Simulation summary

We ran PBEsol on TiAl3O6 [R3] (on the lattice of YAl3O6) and found that its density of states within about 0.2 eV of the Fermi level is 0.519 states/eV per atom, its spin polarisation near the Fermi level is 100 % and its largest spin moment on one atom is 0.866 μB.

When cubic Hf3 O8 Sn1 [P-43m] is calculated with LDA, the mean electron mass is 0.84 m_e.

When trigonal Ag1 Rh1 Ru2 [P3m1] is calculated with AM05, the volume is 14.2 Å³/atom.

When monoclinic Nb1 O10 Sb2 Ta1 [Pm] is calculated with PBE, the mean distance from the Sb site to its 5 nearest neighbours is 1.977 Å.

When Ti5Al2C3 MAX phase is calculated with r²SCAN, the density of states within about 0.2 eV of the Fermi level is 0.308 states/eV per atom.

We ran PET-OMat-S (machine-learned potential) on tetragonal Nb1 Si2 Ta1 [P4/mmm] (fixed HfTaSi2 cell) and found that its elastic constant C44 is 22.08 GPa, its Poisson's ratio (Hill average) is 0.352, its longitudinal speed of sound in a polycrystal is 4.986 km/s, its transverse speed of sound in a polycrystal is 2.381 km/s and its elastic Debye temperature is 304.1 K.

We ran HSE06@PBE on cubic Br3 Li6 N1 [Fm-3m] and found that its calculated smallest direct gap is 3.550 eV.

We ran PET-OMAD-S (machine-learned potential) on orthorhombic Mo2 Si6 W1 [C222] (-1.5% strain applied along the [010] axis) and found that its energy relative to the unstrained cell is 3.185 meV/atom and its uniaxial stress, positive in tension is -5.357 GPa.

We ran r²SCAN+rVV10 on Fe [Fm-3m] (remark: doubtful) and found that its density of states within about 0.2 eV of the Fermi level is 1.576 states/eV per atom, its mean Fermi velocity is 3.819 10⁵ m/s, its shear modulus (Hill average) is 188.3 GPa, its Young's modulus (Hill average) is 473.1 GPa, its elastic constant C11 is 466.5 GPa and its elastic constant C12 is 251.2 GPa. As measured, Fe (Im-3m) has a shear modulus of 81.6 GPa (293 K) and a Young's modulus of 211 GPa (electrolytic iron).

We ran WC on orthorhombic Fe4 Pd1 Ru1 [Cmme] and found that its calculated band gap is 0.00 eV.

We ran r²SCAN on Sn3Ge2 [P4/mbm] (+1% uniaxial strain along [110]) (remark: doubtful) and found that its longest distance from Ge to its first shell of neighbours is 3.297 Å.

We ran MACE-MPA-0 (machine-learned potential) on orthorhombic C4 Nb1 W3 [Imm2] ((100)-plane biaxial strain: -1.5%) and found that its volume is 10.4 Å³/atom.